Calculated properties

PBEsol predicts that Mg2 cluster adsorbed on the bare TiN(111) surface with Ti termination (lowest-lying isomer found, unreacted with the support) (remark: the same calculation in r2SCAN+rVV10 missed its lab check; the slab's magnetism may be an artefact) has an energy per atom relative to the bulk metal of -0.42 eV and a binding energy per atom against free atoms (positive if bound) of 2.14 eV. PBEsol predicts that a 4-atom Mo cluster on α-cristobalite SiO2(101) with 2.4 OSiMe3 and 2.4 OH per nm² (lowest form found, unreacted with the surface) (remark: the same calculation in r2SCAN+rVV10 missed its lab check; may include a change of the surface itself; an atom lies within the surface; rests on an intact structure that is metastable against reacting with the surface) has an energy per atom relative to the bulk metal of 3.61 eV, a binding energy per atom against free atoms (positive if bound) of 3.51 eV and an energy to split into adsorbed clusters of 2 and 2 atoms of 3.26 eV. PBEsol predicts that adsorbed Al cluster of size n = 4 on an isolated MoS2 monolayer with a 1/16 fraction of S vacancies in its top S plane (lowest-lying isomer found, unreacted with the support) (remark: the same calculation in r2SCAN+rVV10 missed its lab check) has an energy per atom relative to the bulk metal of 0.69 eV and a binding energy per atom against free atoms (positive if bound) of 3.12 eV. rev-vdW-DF2 predicts that Cu 2-atom cluster on dimerized Si(100)-(2×1) carrying a single H on every dimer atom (lowest-lying isomer found, unreacted with the support) (remark: the same calculation in r2SCAN+rVV10 missed its lab check) has an energy per atom relative to the bulk metal of 1.41 eV and a binding energy per atom against free atoms (positive if bound) of 2.19 eV. r2SCAN+rVV10 predicts that a cluster of 4 palladium atoms on the ruthenium (0001) surface with a quarter monolayer of oxygen ordered (2×2) in hcp hollow sites (lowest-lying isomer found, unreacted with the support) (remark: this method missed its lab check; a larger cell may hold a lower, longer shape; rests on an intact structure that is metastable against reacting with the surface; the slab's magnetism may be an artefact; this method wrongly makes the bulk metal magnetic) has an energy per atom relative to the bulk metal of 0.56 eV. PBEsol predicts that Fe_4 cluster on the clean m-HfO2(-111) surface (lowest-lying isomer found, unreacted with the support) (remark: the same calculation in r2SCAN+rVV10 missed its lab check) has an energy per atom relative to the bulk metal of 2.02 eV, a binding energy per atom against free atoms (positive if bound) of 3.64 eV and an energy to split into adsorbed clusters of 2 and 2 atoms of 2.48 eV.